DFT results

crystal & system & method & result \\
\hline
B–Br pair (neutral atoms, isolated) & lowest electronic state found, spin-unrestricted & scalar-relativistic r²SCAN & expectation value of S² at a separation of 0.9 Å 0.00; expectation value of S² at a separation of 1 Å 0.00; expectation value of S² at a separation of 1.1 Å 0.00; expectation value of S² at a separation of 1.2 Å 0.00; expectation value of S² at a separation of 1.3 Å 0.00; expectation value of S² at a separation of 1.4 Å 0.00 \\
Na–Os pair (neutral atoms, isolated) & lowest electronic state found, spin-unrestricted & scalar-relativistic r²SCAN & expectation value of S² at a separation of 0.6 Å 3.76; expectation value of S² at a separation of 0.7 Å 3.76; expectation value of S² at a separation of 0.8 Å 3.76; expectation value of S² at a separation of 0.9 Å 3.77; expectation value of S² at a separation of 1 Å 0.93; expectation value of S² at a separation of 1.1 Å 0.76 \\
He–S pair (neutral atoms, isolated) & lowest electronic state found, spin-unrestricted & scalar-relativistic r²SCAN & expectation value of S² at a separation of 0.05 Å 0.00; expectation value of S² at a separation of 0.07 Å 0.00; expectation value of S² at a separation of 0.1 Å 0.00; expectation value of S² at a separation of 0.125 Å 0.00; expectation value of S² at a separation of 0.15 Å 0.00; expectation value of S² at a separation of 0.2 Å 0.00 \\
Ag–Ba pair (neutral atoms, isolated) & lowest electronic state found, spin-unrestricted & scalar-relativistic r²SCAN & expectation value of S² at a separation of 1.4 Å 0.77; expectation value of S² at a separation of 1.5 Å 0.76; expectation value of S² at a separation of 1.6 Å 0.76; expectation value of S² at a separation of 1.8 Å 0.76; expectation value of S² at a separation of 2 Å 0.75; expectation value of S² at a separation of 2.2 Å 0.75 \\
an isolated pair of neutral F and Nb atoms & lowest electronic state found, spin-unrestricted & scalar-relativistic r²SCAN & expectation value of S² at a separation of 1.1 Å 1.01; expectation value of S² at a separation of 1.2 Å 1.01; expectation value of S² at a separation of 1.3 Å 2.06; expectation value of S² at a separation of 1.4 Å 2.10; expectation value of S² at a separation of 1.5 Å 6.00; expectation value of S² at a separation of 1.6 Å 6.01 \\
an isolated pair of neutral V and In atoms & lowest electronic state found, spin-unrestricted & scalar-relativistic r²SCAN & expectation value of S² at a separation of 0.25 Å 2.01; expectation value of S² at a separation of 0.3 Å 2.01; expectation value of S² at a separation of 0.35 Å 2.01; expectation value of S² at a separation of 0.4 Å 2.01; expectation value of S² at a separation of 0.45 Å 2.01; expectation value of S² at a separation of 0.5 Å 6.00 \\
an isolated pair of neutral Kr and Cs atoms & lowest electronic state found, spin-unrestricted & scalar-relativistic r²SCAN & expectation value of S² at a separation of 3.5 Å 0.75; expectation value of S² at a separation of 3.75 Å 0.75 \\
an isolated pair of neutral Mg and W atoms & lowest electronic state found, spin-unrestricted & scalar-relativistic r²SCAN & expectation value of S² at a separation of 1.2 Å 2.16; expectation value of S² at a separation of 1.3 Å 2.18; expectation value of S² at a separation of 1.4 Å 2.21; expectation value of S² at a separation of 1.5 Å 2.26; expectation value of S² at a separation of 1.6 Å 2.29; expectation value of S² at a separation of 1.8 Å 12.02 \\
B–Si pair (neutral atoms, isolated) & lowest electronic state found, spin-unrestricted & scalar-relativistic r²SCAN & expectation value of S² at a separation of 0.07 Å 0.75; expectation value of S² at a separation of 0.1 Å 0.75; expectation value of S² at a separation of 0.125 Å 0.75; expectation value of S² at a separation of 0.15 Å 0.75; expectation value of S² at a separation of 0.2 Å 0.75; expectation value of S² at a separation of 0.25 Å 0.77 \\
Ge–Sr pair (neutral atoms, isolated) & lowest electronic state found, spin-unrestricted & scalar-relativistic r²SCAN & expectation value of S² at a separation of 2.2 Å 2.01; expectation value of S² at a separation of 2.4 Å 2.59; expectation value of S² at a separation of 2.6 Å 2.57 \\
Cu–Xe pair (neutral atoms, isolated) & lowest electronic state found, spin-unrestricted & scalar-relativistic r²SCAN & expectation value of S² at a separation of 1.3 Å 0.75; expectation value of S² at a separation of 1.4 Å 0.75; expectation value of S² at a separation of 1.5 Å 0.75; expectation value of S² at a separation of 1.6 Å 0.75; expectation value of S² at a separation of 1.8 Å 0.75; expectation value of S² at a separation of 2 Å 0.76 \\
F–Cs pair (neutral atoms, isolated) & lowest electronic state found, spin-unrestricted & scalar-relativistic r²SCAN & expectation value of S² at a separation of 0.5 Å 2.02; expectation value of S² at a separation of 0.6 Å 0.00; expectation value of S² at a separation of 0.7 Å 0.00; expectation value of S² at a separation of 0.8 Å 0.00; expectation value of S² at a separation of 0.9 Å 0.00; expectation value of S² at a separation of 1 Å 0.00 \\
an isolated pair of neutral N and Ag atoms & lowest electronic state found, spin-unrestricted & scalar-relativistic r²SCAN & expectation value of S² at a separation of 0.45 Å 2.01; expectation value of S² at a separation of 0.5 Å 2.02; expectation value of S² at a separation of 0.6 Å 2.02; expectation value of S² at a separation of 0.7 Å 2.02; expectation value of S² at a separation of 0.8 Å 2.01; expectation value of S² at a separation of 0.9 Å 2.01 \\
Si–Zr pair (neutral atoms, isolated) & lowest electronic state found, spin-unrestricted & scalar-relativistic r²SCAN & expectation value of S² at a separation of 0.5 Å 2.01; expectation value of S² at a separation of 0.6 Å 2.01; expectation value of S² at a separation of 0.7 Å 2.01; expectation value of S² at a separation of 0.8 Å 2.01; expectation value of S² at a separation of 0.9 Å 2.02; expectation value of S² at a separation of 1 Å 2.02 \\
S–Sn pair (neutral atoms, isolated) & lowest electronic state found, spin-unrestricted & scalar-relativistic r²SCAN & expectation value of S² at a separation of 0.25 Å 0.00; expectation value of S² at a separation of 0.3 Å 0.00; expectation value of S² at a separation of 0.35 Å 0.00; expectation value of S² at a separation of 0.4 Å 2.04; expectation value of S² at a separation of 0.45 Å 2.01; expectation value of S² at a separation of 0.5 Å 2.01 \\
an isolated pair of neutral Li and Tl atoms & lowest electronic state found, spin-unrestricted & scalar-relativistic r²SCAN & expectation value of S² at a separation of 0.4 Å 2.01; expectation value of S² at a separation of 0.45 Å 2.01; expectation value of S² at a separation of 0.5 Å 2.01; expectation value of S² at a separation of 0.6 Å 2.01; expectation value of S² at a separation of 0.7 Å 2.01; expectation value of S² at a separation of 0.8 Å 2.01 \\
Cs–Ta pair (neutral atoms, isolated) & lowest electronic state found, spin-unrestricted & scalar-relativistic r²SCAN & expectation value of S² at a separation of 0.4 Å 0.00; expectation value of S² at a separation of 0.45 Å 0.00; expectation value of S² at a separation of 0.5 Å 2.00; expectation value of S² at a separation of 0.6 Å 1.00; expectation value of S² at a separation of 0.7 Å 2.02; expectation value of S² at a separation of 0.8 Å 2.01 \\
Al–Nb pair (neutral atoms, isolated) & lowest electronic state found, spin-unrestricted & scalar-relativistic r²SCAN & expectation value of S² at a separation of 0.5 Å 2.12; expectation value of S² at a separation of 0.6 Å 2.06; expectation value of S² at a separation of 0.7 Å 2.02; expectation value of S² at a separation of 0.8 Å 2.02; expectation value of S² at a separation of 0.9 Å 2.02; expectation value of S² at a separation of 1 Å 2.04 \\
an isolated pair of neutral Al and Ti atoms & lowest electronic state found, spin-unrestricted & scalar-relativistic r²SCAN & expectation value of S² at a separation of 0.15 Å 3.75; expectation value of S² at a separation of 0.2 Å 3.75; expectation value of S² at a separation of 0.25 Å 3.75; expectation value of S² at a separation of 0.3 Å 3.75; expectation value of S² at a separation of 0.35 Å 0.75; expectation value of S² at a separation of 0.4 Å 0.76 \\
Kr–W pair (neutral atoms, isolated) & lowest electronic state found, spin-unrestricted & scalar-relativistic r²SCAN & expectation value of S² at a separation of 0.8 Å 2.01; expectation value of S² at a separation of 0.9 Å 2.01; expectation value of S² at a separation of 1 Å 2.03; expectation value of S² at a separation of 1.1 Å 0.00; expectation value of S² at a separation of 1.2 Å 0.00; expectation value of S² at a separation of 1.3 Å 0.00 \\
Se–Tl pair (neutral atoms, isolated) & lowest electronic state found, spin-unrestricted & scalar-relativistic r²SCAN & expectation value of S² at a separation of 0.8 Å 0.76; expectation value of S² at a separation of 0.9 Å 0.75; expectation value of S² at a separation of 1 Å 0.75; expectation value of S² at a separation of 1.1 Å 0.75; expectation value of S² at a separation of 1.2 Å 0.75; expectation value of S² at a separation of 1.3 Å 0.75 \\
an isolated pair of neutral C and Ba atoms & lowest electronic state found, spin-unrestricted & scalar-relativistic r²SCAN & expectation value of S² at a separation of 1 Å 0.00; expectation value of S² at a separation of 1.1 Å 0.00; expectation value of S² at a separation of 1.2 Å 0.00; expectation value of S² at a separation of 1.3 Å 0.00; expectation value of S² at a separation of 1.4 Å 0.00; expectation value of S² at a separation of 1.5 Å 0.00 \\
N–Cu pair (neutral atoms, isolated) & lowest electronic state found, spin-unrestricted & scalar-relativistic r²SCAN & expectation value of S² at a separation of 0.4 Å 2.01; expectation value of S² at a separation of 0.45 Å 2.03; expectation value of S² at a separation of 0.5 Å 2.02; expectation value of S² at a separation of 0.6 Å 2.02; expectation value of S² at a separation of 0.7 Å 2.01; expectation value of S² at a separation of 0.8 Å 2.01 \\
an isolated pair of neutral Ca and Sn atoms & lowest electronic state found, spin-unrestricted & scalar-relativistic r²SCAN & expectation value of S² at a separation of 0.6 Å 6.01; expectation value of S² at a separation of 0.7 Å 6.01; expectation value of S² at a separation of 0.8 Å 6.01; expectation value of S² at a separation of 0.9 Å 6.02; expectation value of S² at a separation of 1 Å 2.01; expectation value of S² at a separation of 1.1 Å 2.01 \\
Ga–Ag pair (neutral atoms, isolated) & lowest electronic state found, spin-unrestricted & scalar-relativistic r²SCAN & expectation value of S² at a separation of 0.7 Å 2.01; expectation value of S² at a separation of 0.8 Å 2.01; expectation value of S² at a separation of 0.9 Å 2.02; expectation value of S² at a separation of 1 Å 2.05; expectation value of S² at a separation of 1.1 Å 2.01; expectation value of S² at a separation of 1.2 Å 2.01 \\
In–Hg pair (neutral atoms, isolated) & lowest electronic state found, spin-unrestricted & scalar-relativistic r²SCAN & expectation value of S² at a separation of 2.6 Å 0.76; expectation value of S² at a separation of 2.8 Å 0.76 \\
P–In pair (neutral atoms, isolated) & lowest electronic state found, spin-unrestricted & scalar-relativistic r²SCAN & expectation value of S² at a separation of 0.25 Å 0.00; expectation value of S² at a separation of 0.3 Å 2.01; expectation value of S² at a separation of 0.35 Å 2.01; expectation value of S² at a separation of 0.4 Å 2.02; expectation value of S² at a separation of 0.45 Å 0.00; expectation value of S² at a separation of 0.5 Å 0.00 \\
Cs–Bi pair (neutral atoms, isolated) & lowest electronic state found, spin-unrestricted & scalar-relativistic r²SCAN & expectation value of S² at a separation of 0.4 Å 0.00; expectation value of S² at a separation of 0.45 Å 0.00; expectation value of S² at a separation of 0.5 Å 0.00; expectation value of S² at a separation of 0.6 Å 0.00; expectation value of S² at a separation of 0.7 Å 1.00; expectation value of S² at a separation of 0.8 Å 2.01 \\
N–Zr pair (neutral atoms, isolated) & lowest electronic state found, spin-unrestricted & scalar-relativistic r²SCAN & expectation value of S² at a separation of 0.45 Å 3.76; expectation value of S² at a separation of 0.5 Å 3.76; expectation value of S² at a separation of 0.6 Å 3.75; expectation value of S² at a separation of 0.7 Å 3.75; expectation value of S² at a separation of 0.8 Å 3.75; expectation value of S² at a separation of 0.9 Å 0.91 \\
an isolated pair of neutral F and Ti atoms & lowest electronic state found, spin-unrestricted & scalar-relativistic r²SCAN & expectation value of S² at a separation of 0.4 Å 0.75; expectation value of S² at a separation of 0.45 Å 0.75; expectation value of S² at a separation of 0.5 Å 3.75; expectation value of S² at a separation of 0.6 Å 3.75; expectation value of S² at a separation of 0.7 Å 3.75; expectation value of S² at a separation of 0.8 Å 3.75 \\
Ar–Ga pair (neutral atoms, isolated) & lowest electronic state found, spin-unrestricted & scalar-relativistic r²SCAN & expectation value of S² at a separation of 3 Å 0.76; expectation value of S² at a separation of 3.25 Å 0.76 \\
Si–Rb pair (neutral atoms, isolated) & lowest electronic state found, spin-unrestricted & scalar-relativistic r²SCAN & expectation value of S² at a separation of 1.1 Å 0.77; expectation value of S² at a separation of 1.2 Å 0.77; expectation value of S² at a separation of 1.3 Å 0.77; expectation value of S² at a separation of 1.4 Å 0.77; expectation value of S² at a separation of 1.5 Å 0.77; expectation value of S² at a separation of 1.6 Å 0.77 \\